TASK run on interstitial H near the interface of monoclinic ZrO2(001) on amorphous SiO2, 0.4 Å into the amorphous SiO2 from interface 1, bonded to 1 O at charge +1, bonded to 2 Zr at charge -1 (remark: one site in one model; its depth differs with its charge; the same calculation in HSE06 missed its lab check) finished: trap level Et(+1/-1) above EV of monoclinic ZrO2 = 3.74 eV